optB88-vdW predicts that Li replacing Al (LiAl) in γ′-trinickel aluminide (Pm-3m) (1 in 8) (remark: doubtful: the average over energy may be far from the value at the Fermi level itself, and can even change the other way) has a spin polarization near the Fermi level of -25.61 %. HSEsol gives a neutral Mn-on-Ge antisite defect (MnGe) in a sheet of Mn2GeI6 (36-atom cell) (remark: not the ground state) an ionization potential of 6.67 eV. LDA gives the cadmium oxide(0001) surface (P6_3/mmc) (9.5 Å film) a computed bandgap of 0.28 eV. In experiments on bulk CdO (Fm-3m), the optical gap is 2.2 eV. r2SCAN predicts that a neutral Zn-on-Mg antisite defect (ZnMg) (site 2 of 2) in ZnMgO2 (P-42_1m) (32-atom cell, from the pure elements) has a ΔEf of 2.37 eV.